Compound & System & Functional & Remark & IR intensity per cell summed over both in-plane directions [km/mol] \\
\hline
OH-terminated amorphous SiO$_2$ (4.1 OH nm⁻²) & band of the Si-O stretch of OH bonded to Si (mixed with the motion of the slab's own bonds; the lower in wavenumber of 2 such; 4 modes per cell) at the reacting site before the step O-H* + Si(nPr)(OMe)3 → O-Si(OMe)3* + C3H8, 1.5 nm² supercell & DFT (PBEsol) & not checked against measurements; one small patch, and a learned potential made the glass; rough, from few k-points & 580 \\